Hf₂Sn₂S₅Se₃ [P3m1] / r2SCAN+D3(BJ) / cell length a 3.695 Å / lattice constant c 24.14 Å
Al₂BAs₃ [I4̄m2], (100)-oriented surface, 9.4 Å film / DFT-PBEsol / surface formation energy 0.77 J/m2